DFT results

- ReGe₂ [C2/m]: DFT-r2SCAN V/N 16 Å³/atom
- Ca₂IrSn₂ [C2/m]: DFT-r2SCAN volume-normalised absorption cross-section of a small spherical particle in water over 400–700 nm 20 μm²/μm³, volume-normalised absorption cross-section of a small spherical particle in water over 700–1350 nm 8.1 μm²/μm³
- La2ScPt4Sn3 [P-4m2]: DFT-r2SCAN interband ε2 averaged over 800–2500 nm 33
- Fe4Te3Se [P1]: r²SCAN+rVV10 average Bader charge of Fe 0.56 e, average Bader charge of Te -0.49 e, average Bader charge of Se -0.78 e
- SrPd2Au [R-3m]: DFT-r2SCAN bulk modulus K 101 GPa
- C₁₂H₁₂N₂O₂ [C2/c]: r²SCAN+rVV10 O-site Vzz 25.5 ×10²¹ V/m², oxygen electric field gradient (EFG) asymmetry parameter 0.50, magnitude of the O quadrupole coupling constant 15.8 MHz, highest O NQR frequency 4.53 MHz, N-site Vzz 3.38 ×10²¹ V/m², nitrogen electric field gradient (EFG) asymmetry parameter 0.31
- BaCaMgAl [F4̄3m]: DFT-r2SCAN imaginary part of the interband dielectric function at 0.5 eV 46, imaginary part of the interband dielectric function at 0.75 eV 28, imaginary part of the interband dielectric function at 1 eV 23, imaginary part of the interband dielectric function at 1.25 eV 18, imaginary part of the interband dielectric function at 1.5 eV 20, imaginary part of the interband dielectric function at 2 eV 19
- Ta₄NbSe₁₀ [R3m]: r²SCAN+rVV10 local magnetic moment on Nb 0.55 μ_B
- Cu3MnSe4 [I-42m]: DFT-r2SCAN copper 3d density of states at the Fermi energy per eV per copper atom 0.58, manganese 3d density of states at the Fermi energy per eV per manganese atom 0.50, selenium 4p density of states at the Fermi energy per eV per selenium atom 0.74
- delafossite CuTaN₂: DFT-r2SCAN G-modulus 67.1 GPa, elastic modulus 183 GPa, Poisson's ratio ν 0.36, density 9.15 g/cm^3, B 217 GPa, universal elastic anisotropy (AU) 8.7
- Mg₃Zn₈In [P3m1]: DFT-r2SCAN mean Bader atomic volume of magnesium 6.6 Å^3, mean Bader atomic volume of zinc 19.2 Å^3, mean Bader atomic volume of indium 23.5 Å^3
- Nb₉Mn₄Ge [I4/mcm]: DFT-r2SCAN shortest Mn–Mn bond length 2.55 angstrom, shortest Ge–Ge bond length 2.58 angstrom, shortest Nb–Nb bond length 2.58 angstrom
- Cd₂TeSe [I4̄2d]: r²SCAN+rVV10 electron effective mass m* 0.10 mₑ
- Hg₃H₂As₂O₈ [C2/c]: r²SCAN+rVV10 K/G 2.55, longitudinal speed of sound 3.26 km/s, shear sound velocity 1.66 km/s, mean acoustic wave velocity 1.86 km/s, ΘD 233 K, minimum lattice thermal conductivity 0.65 W/mK
- Ba6Bi2SbN [P21/c]: r²SCAN+rVV10 Ba 5p electron count per atom (filled states) 6.0, Ba 5p-band center vs. VBM (occupied states) -13.46 eV, Bi 6s electron count per atom (filled states) 1.8, Bi 6s-band center vs. VBM (occupied states) -9.54 eV, Bi 6p electron count per atom (filled states) 4.8, Bi 6p-band center vs. VBM (occupied states) -1.04 eV
- BaOsTeO6 [P312]: DFT-HSE06 theoretical direct gap Eg^dir 1.32 eV